1. RbNaP₂O₆ (P1): r2SCAN+rVV10 calculated VBM–CBM gap 6.04 eV